Calculated properties

## MoW5 (110) (C2/m), film 6.0 angstroms in thickness
optB88-vdW results
average DOS within approximately ±0.2 eV of the Fermi level: 1.111 states/eV per atom

## In2Hf5 (100) (C2/m), film 6.3 angstroms in thickness
DFT-r2SCAN results
average DOS within approximately ±0.2 eV of the Fermi level: 1.021 states/eV per atom

## SrCu4Ga4 (I4/m), (101) surface, 7.9 Å film
DFT-r2SCAN results
average DOS within approximately ±0.2 eV of the Fermi level: 0.393 states/eV per atom

## RuLi2Br6 (P-31m), isolated sheet, 2 layers thick
r2SCAN+D3(BJ) results
remark: doubtful: the run may have ended in a false, metastable or unconverged electronic or spin state
average DOS within approximately ±0.2 eV of the Fermi level: 0.485 states/eV per atom

## TiZrHf2N4 (11-20) (R-3m), film 7.9 angstroms in thickness
DFT-r2SCAN results
average DOS within approximately ±0.2 eV of the Fermi level: 0.504 states/eV per atom

## Mn (P63/mmc), (0001) surface, 15.9 Å film
DFT-PBEsol results
average DOS within approximately ±0.2 eV of the Fermi level: 1.234 states/eV per atom

## TiSc4N4 (100) (I4/m), film 10.4 angstroms in thickness
DFT-r2SCAN results
average DOS within approximately ±0.2 eV of the Fermi level: 0.475 states/eV per atom

## Cu2NiCo (11-20) (P-6m2), film 7.4 angstroms in thickness
DFT-PBEsol results
average DOS within approximately ±0.2 eV of the Fermi level: 0.957 states/eV per atom
spin polarisation in the vicinity of the Fermi level: -63.86 %
largest local spin magnetic moment μ_spin: 1.802 μB

## TaZrHfS6 (P312), isolated sheet, 1 monolayer
vdW-DF-cx results
average DOS within approximately ±0.2 eV of the Fermi level: 0.429 states/eV per atom

## AgPdLaMg (R3m)
r2SCAN-L results
average DOS within approximately ±0.2 eV of the Fermi level: 0.570 states/eV per atom
average band velocity magnitude at EF: 5.034 10⁵ m/s

## AlRu2Mo (110) (P4/mmm), film 8.4 angstroms in thickness
DFT-PBEsol results
average DOS within approximately ±0.2 eV of the Fermi level: 0.781 states/eV per atom

## Ti6MoCu (I4/mmm), (100) surface, 6.4 Å film
DFT-PBEsol results
average DOS within approximately ±0.2 eV of the Fermi level: 1.296 states/eV per atom

## Ge3Si6C (R3m)
DFT-r2SCAN results
average DOS within approximately ±0.2 eV of the Fermi level: 0.046 states/eV per atom

## LaHg2, (11-20) film, about 8 Å thick, with Cd for the outermost Hg
DFT-r2SCAN results
average DOS within approximately ±0.2 eV of the Fermi level: 0.803 states/eV per atom

## Ru4WTa5 (101) (P4/mmm), film 9.4 angstroms in thickness
DFT-r2SCAN results
average DOS within approximately ±0.2 eV of the Fermi level: 0.680 states/eV per atom

## SnNb2Hf (010) (P21/m), film 7.2 angstroms in thickness
SCAN+rVV10 results
average DOS within approximately ±0.2 eV of the Fermi level: 1.149 states/eV per atom

## GaPt2La (10-10) (P63/mmc), film 15.2 angstroms in thickness
DFT-r2SCAN results
average DOS within approximately ±0.2 eV of the Fermi level: 0.488 states/eV per atom

## Ag6Al (R-3), (0001) surface, 4.7 Å film
HISS results
remark: doubtful
average DOS within approximately ±0.2 eV of the Fermi level: 0.229 states/eV per atom

## AlCa2Si, (010) slab, ≈11-Å-thick layer with the outermost Ca substituted by Sr, indices in the ordered crystal's lattice basis
DFT-r2SCAN results
average DOS within approximately ±0.2 eV of the Fermi level: 0.420 states/eV per atom

## ZrTi4 (I4/m)
DFT-PBEsol results
average DOS within approximately ±0.2 eV of the Fermi level: 1.455 states/eV per atom
Hill shear modulus: 36.98 GPa
modulus of elasticity (Hill average): 99.67 GPa
C11: 151.2 GPa
C12: 78.15 GPa
C13: 97.25 GPa

## Ir5Mo (010) (C2/m), film 5.8 angstroms in thickness
DFT-HSE06 results
average DOS within approximately ±0.2 eV of the Fermi level: 0.838 states/eV per atom

## PtMgLiSb (110) (F-43m), film 9.1 angstroms in thickness
rMS-RPBEl results
average DOS within approximately ±0.2 eV of the Fermi level: 0.145 states/eV per atom

## Mg4Zn3 (P63/m), (10-11) surface, 7.7 Å film
DFT-r2SCAN results
average DOS within approximately ±0.2 eV of the Fermi level: 0.318 states/eV per atom

## TiHfSi (10-10) (P-62m), film 18.0 angstroms in thickness
WC results
average DOS within approximately ±0.2 eV of the Fermi level: 0.785 states/eV per atom

## Zn2AuZr (F-43m)
DFT-PBEsol results
average DOS within approximately ±0.2 eV of the Fermi level: 0.360 states/eV per atom
average band velocity magnitude at EF: 6.297 10⁵ m/s
Hill shear modulus: 26.25 GPa
modulus of elasticity (Hill average): 73.86 GPa
C11: 147.2 GPa
C12: 125.3 GPa

## RuSrSi2 (100) (P21/m), film 9.0 angstroms in thickness
HSE12s results
average DOS within approximately ±0.2 eV of the Fermi level: 0.296 states/eV per atom

## PdSrBa2 (010) (Immm), film 12.1 angstroms in thickness
SG4 results
average DOS within approximately ±0.2 eV of the Fermi level: 0.922 states/eV per atom

## La2CaTe3 (10-10) (P-3m1), film 11.7 angstroms in thickness
DFT-r2SCAN results
average DOS within approximately ±0.2 eV of the Fermi level: 0.787 states/eV per atom

## SnRuCe (010) (C2/m), film 9.5 angstroms in thickness
DFT-PBEsol results
average DOS within approximately ±0.2 eV of the Fermi level: 1.276 states/eV per atom

## CuPt4Co3 (110) (P4/mmm), film 9.5 angstroms in thickness
DFT-r2SCAN results
average DOS within approximately ±0.2 eV of the Fermi level: 0.719 states/eV per atom
spin polarisation in the vicinity of the Fermi level: -52.56 %
largest local spin magnetic moment μ_spin: 2.262 μB

## Au2Ag3 (C2/m), (001) surface, 9.1 Å film
DFT-r2SCAN results
average DOS within approximately ±0.2 eV of the Fermi level: 0.310 states/eV per atom

## Ca3La2 (R-3m), (11-20) surface, 3.7 Å film
DFT-r2SCAN results
average DOS within approximately ±0.2 eV of the Fermi level: 1.707 states/eV per atom